Task: estimate the HSE result for TiCoSi (P-62m) (remark: doubtful: the average over energy may be far from the value at the Fermi level itself, and can even change the other way).
Answer: density of states within about 0.4 eV of the Fermi energy 0.321 states/eV per atom

Q: What does r²SCAN give for gold replacing palladium (8-fold site) in Pd₅Ba (P6/mmm, hexagonal) (1 of 30 replaced)?
A: The density of states within about 0.4 eV of the Fermi energy is 0.809 states/eV per atom.

Task: estimate the GGA-PBEsol result for a neutral hafnium-on-indium antisite defect (next to 4 Hf, 2 In and 6 Ti) in In₃Ti₄Hf₂ (C2/m, monoclinic) (27 atoms per supercell).
Answer: density of states within about 0.4 eV of the Fermi energy 1.072 states/eV per atom

Task: estimate the GGA-PBEsol result for arsenic replacing phosphorus in Fe₂SrP₄ (I4/mmm, tetragonal) (1 of 16 replaced).
Answer: density of states within about 0.4 eV of the Fermi energy 0.565 states/eV per atom

Q: What does GGA-PBEsol give for Co substituting for Ni in Rb3NiO2 (P42/mnm) (1 in 4)?
A: The density of states within about 0.4 eV of the Fermi energy is 0.417 states/eV per atom, the spin polarisation in the vicinity of the Fermi level is -98.31 %, the M_tot per cell is 5 Bohr magnetons and the largest local magnetic moment (spin contribution) is 1.652 Bohr magnetons.

Task: estimate the vdW-DF-cx result for a neutral nitrogen monovacancy (next to 6 Zr) in VZr₂CN₂ (P3m1, trigonal) (24 atoms per supercell).
Answer: density of states within about 0.4 eV of the Fermi energy 0.462 states/eV per atom, spin polarisation in the vicinity of the Fermi level 0.88 %, M_tot per cell 0.234 Bohr magnetons and largest local magnetic moment (spin contribution) 0.517 Bohr magnetons

Q: What does GGA-PBEsol give for a neutral nickel-on-zinc antisite defect in Al₄ZnNi₂Hf (I4/mmm, tetragonal) (32 atoms per supercell)?
A: The density of states within about 0.4 eV of the Fermi energy is 0.450 states/eV per atom.

Task: estimate the MVS result for Ga₂CdHf (C2/m, monoclinic).
Answer: density of states within about 0.4 eV of the Fermi energy 0.284 states/eV per atom

Q: What does TM give for a neutral zinc monovacancy (5-fold site) in Al₂Zn₉Sc₃ (C2/m, monoclinic) (28 atoms per supercell)?
A: The density of states within about 0.4 eV of the Fermi energy is 0.513 states/eV per atom.

Q: What does SCAN+rVV10 give for W₂Nb₂S₇Te (P3m1, trigonal)?
A: The density of states within about 0.4 eV of the Fermi energy is 0.427 states/eV per atom.

Q: What does HSE12s give for iron replacing manganese in AlMn (Pm-3m, cubic) (1 of 16 replaced)?
A: The density of states within about 0.4 eV of the Fermi energy is 0.309 states/eV per atom, the spin polarisation in the vicinity of the Fermi level is -33.40 %, the M_tot per cell is 59.83 Bohr magnetons and the largest local magnetic moment (spin contribution) is 4.213 Bohr magnetons.

Task: estimate the GGA-PBEsol result for Fe3CoPd2Ni6 (Pm).
Answer: density of states within about 0.4 eV of the Fermi energy 0.820 states/eV per atom, spin polarisation in the vicinity of the Fermi level -56.77 % and largest local magnetic moment (spin contribution) 2.949 Bohr magnetons

Q: What does GGA-PBEsol give for GaIn₉Mg₂ (P4/mmm, tetragonal)?
A: The density of states within about 0.4 eV of the Fermi energy is 0.421 states/eV per atom.

Task: estimate the AM05 result for germanium replacing gallium (site 2 of 3) in AlGa₄Au₃Ca₂ (C222, orthorhombic) (1 of 12 replaced).
Answer: density of states within about 0.4 eV of the Fermi energy 0.389 states/eV per atom

Task: estimate the rev-vdW-DF2 result for antimony replacing titanium in C15 Cr₂Ti (12.5% Sb doping).
Answer: density of states within about 0.4 eV of the Fermi energy 0.694 states/eV per atom

Task: estimate the OFR2 result for Pd₆ZrLa (P4/mmm, tetragonal).
Answer: density of states within about 0.4 eV of the Fermi energy 0.214 states/eV per atom

Task: estimate the HISS result for SnNiAuIn (P3m1, trigonal).
Answer: density of states within about 0.4 eV of the Fermi energy 0.344 states/eV per atom

Task: estimate the HSE result for purple gold (Al₂Au) (remark: doubtful).
Answer: density of states within about 0.4 eV of the Fermi energy 0.302 states/eV per atom

Task: estimate the GGA-PBEsol result for tungsten replacing manganese in L21 GaMnCo₂ (1 of 8 replaced).
Answer: density of states within about 0.4 eV of the Fermi energy 0.563 states/eV per atom, spin polarisation in the vicinity of the Fermi level 63.35 %, M_tot per cell 31.23 Bohr magnetons and largest local magnetic moment (spin contribution) 2.777 Bohr magnetons

Task: estimate the GGA-PBEsol result for ZnCa (R-3m, rhombohedral).
Answer: density of states within about 0.4 eV of the Fermi energy 0.743 states/eV per atom

Q: What does TASK give for a neutral hafnium monovacancy in ZrHfGe₂As₂ (P4mm, tetragonal) (24 atoms per supercell)?
A: The density of states within about 0.4 eV of the Fermi energy is 0.418 states/eV per atom.

Task: estimate the HISS result for a neutral copper-on-indium antisite defect (site 3 of 3) in In₅CuPd₆ (C2/m, monoclinic) (24 atoms per supercell).
Answer: density of states within about 0.4 eV of the Fermi energy 0.282 states/eV per atom

Q: What does r²SCAN give for a neutral sulfur monovacancy (next to 2 Mo and 1 V) in a sheet of VMoS₄ (36 atoms per supercell)?
A: The density of states within about 0.4 eV of the Fermi energy is 0.417 states/eV per atom.

Task: estimate the HSE12s result for TiHfP (P31m, trigonal).
Answer: density of states within about 0.4 eV of the Fermi energy 0.675 states/eV per atom